Computed values

Formula	Symmetry	Theory	Zn NQCC (absolute value) [MHz]	Highest ν_NQR(Zn) [MHz]
CaPdYZn	Amm2, orthorhombic	r2SCAN	13.7	3.74